First-principles data

Zr3Co/ZnO(000-1)
functional: r²SCAN with HSE06 band edges
remark: this method failed its lab check
n-type Schottky barrier: -0.07 eV
p-type Schottky barrier: 2.57 eV